Compound & Case & Theory & Remark & Result \\
\hline
bare copper(111) & reaction TaCl5 → TaCl4* + Cl* at a full inhibitor layer of aniline (bound by aniline → C6H6N* + ½ H2; 5.4 per nm²), less one molecule per cell,, 1.48 nm² periodic slab, gas held at 10 Pa & transition-state theory on optB88-vdW//r²SCAN+rVV10 & not checked against measurements; from a constrained structure, not a true saddle; the top may be a constrained point on the way into the layer; with estimated vibrations & log10 of the rate constant of the reaction from the adsorbed state in s⁻¹ (400 °C) -4.9 \\
OH-terminated amorphous Al$_{2}$O$_{3}$ (7.2 OH nm⁻²) & reaction Mo(CO)6 → Mo(CO)5* + CO at a full inhibitor layer of benzenethiol (bound by PhSH + OH* → C6H5S* + H2O; 2.7 per nm²), 1.11 nm² periodic slab, gas held at 10 Pa & transition-state theory on optB88-vdW//r²SCAN+rVV10 & not checked against measurements; an unconfirmed saddle; one patch of a glass that a learned potential made; the slab has a lower form; with estimated vibrations & log10 of the rate constant of the reaction from the adsorbed state in s⁻¹ (250 °C) -13.6 \\
β-Si3N4(0001) with 6.0 OH and 6.0 NH per nm² & reaction AcOH → OAc* + H* (by O-H scission, opening one of the surface's Si-N bonds; AcOH = acetic acid), 1.50 nm² cell, gas at 10 Pa & transition-state theory on HSE06-D3(BJ)//r²SCAN+rVV10 & r2SCAN+rVV10 missed its lab check on sticking probabilities; a higher saddle may lie on the way; a lower path may exist; the slab has a lower form; with estimated vibrations & log10 of the rate constant of the reaction from the adsorbed state in s⁻¹ (250 °C) -6.5 \\
methylated amorphous SiO2 (a model of SiOCH), with 2.8 Si-CH3 and 1.4 OH per nm² & reaction BuCHCH2 → C6H12(CH3)* (in which the surface's Si-C bond parts, with what it took from the surface in brackets; BuCHCH2 = 1-hexene), 1.45 nm² cell, gas at 10 Pa & transition-state theory on rev-vdW-DF2//r²SCAN+rVV10 & this method missed its lab check on sticking probabilities; one patch of a glass that a learned potential made; the slab may have a lower form; with estimated vibrations & log10 of the rate constant of the reaction from the adsorbed state in s⁻¹ (250 °C) -21.2 \\
OH-terminated amorphous HfO$_{2}$ (6.7 OH nm⁻²) & reaction O-[C3H9Si]* + Hf(OtBu)4 → O-Hf(OtBu)3* + [C3H9Si]OtBu (Hf(OtBu)4 = tetrakis(tert-butoxo)hafnium) at a full inhibitor layer of (dimethylamino)trimethylsilane (bound by SiMe3(NMe2) + H* → SiC3H9* + C2H7N; 2.5 per nm²), 1.19 nm² periodic slab, gas held at 10 Pa & transition-state theory on HSE06-D3(BJ)//r²SCAN+rVV10 & not checked against measurements; crowded by its periodic images; one patch of a glass that a learned potential made; with estimated vibrations & log10 of the rate constant of the reaction from the adsorbed state in s⁻¹ (250 °C) -12.6 \\
Cu$_{2}$O(100) with 5.6 bridging OH/nm² (model of native copper oxide) & reaction [C6H6N]* + HfCl4 → Cl* + [C6H6N]HfCl3 at a full inhibitor layer of aniline (bound by aniline + OH* → C6H6N* + H2O; 4.2 per nm²), less one molecule per cell,, 1.43 nm² periodic slab, gas held at 10 Pa & transition-state theory on optB88-vdW//r²SCAN+rVV10 & not checked against measurements; a surface atom is drawn up, over an unknown barrier; from a constrained structure, not a true saddle; the products lie above the transition state; with estimated vibrations & log10 of the rate constant of the reaction from the adsorbed state in s⁻¹ (250 °C) 2.6 \\
bare Ru(0001) & reaction RuO4 → RuO4* (between the inhibitors) at a full inhibitor layer of hexafluoroacetylacetone (enol) (bound by Hhfac → C5HO2F6* + ½ H2; 2.5 per nm²), 1.57 nm² cell, gas at 10 Pa & transition-state theory on rev-vdW-DF2//r²SCAN+rVV10 & not checked against measurements; from a constrained structure, not a true saddle; the top may be a constrained point on the way into the layer; with estimated vibrations & log10 of the rate constant of the reaction from the adsorbed state in s⁻¹ (250 °C) 5.9 \\
hydroxylated m-ZrO$_{2}$($\bar{1}$11) surface (4.5 bridging OH/nm²) & reaction [C5H7O2]* + MoO2Cl2 → Cl* + [C5H7O2]MoO2Cl* at a full inhibitor layer of acetylacetone (enol) (bound by Hacac + OH* → C5H7O2* + H2O; 3.0 per nm²), less one molecule per cell,, 1.33 nm² periodic slab, gas held at 10 Pa & transition-state theory on HSE06-D3(BJ)//r²SCAN+rVV10 & not checked against measurements; the reference layer relaxed to a lower form; with estimated vibrations & log10 of the rate constant of the reaction from the adsorbed state in s⁻¹ (400 °C) 3.9 \\
bare molybdenum(110) & reaction Hf(NEtMe)4 → Hf(NEtMe)3* + NEtMe* (Hf(NEtMe)4 = tetrakis(ethylmethylamido)hafnium), 1.12 nm² periodic slab, gas held at 10 Pa & transition-state theory on optB88-vdW//r²SCAN+rVV10 & r2SCAN+rVV10 missed its lab check on sticking probabilities; an unconfirmed saddle; crowded by its periodic images; with estimated vibrations & log10 of the rate constant of the reaction from the adsorbed state in s⁻¹ (250 °C) 8.3 \\
bare tungsten(110) & reaction MoO2Cl2 → MoCl* + O* + O* + Cl* (in which further bonds part too), 1.13 nm² periodic slab, gas held at 10 Pa & transition-state theory on optB88-vdW//r²SCAN+rVV10 & r2SCAN+rVV10 missed its lab check on sticking probabilities; a higher saddle may lie on the way; a lower path may exist; other bonds change too; the adsorbed molecule has a nearly broken bond; with estimated vibrations & log10 of the rate constant of the reaction from the adsorbed state in s⁻¹ (250 °C) 9.9 \\
amorphous TiO2 with 4.1 OH per nm² & reaction O-H* + HfCl4 → O-HfCl3* + HCl at a full inhibitor layer of butylphosphonic acid (bound by BuPO3H2 + OH* → PC4H10O3* + H2O; 3.4 per nm²), less one molecule per cell,, 1.46 nm² cell, gas at 10 Pa & transition-state theory on rev-vdW-DF2//r²SCAN+rVV10 & not checked against measurements; from a constrained structure, not a true saddle; one patch of a glass that a learned potential made; the products lie above the transition state; the reference layer relaxed to a lower form; with estimated vibrations & log10 of the rate constant of the reaction from the adsorbed state in s⁻¹ (250 °C) -5.1 \\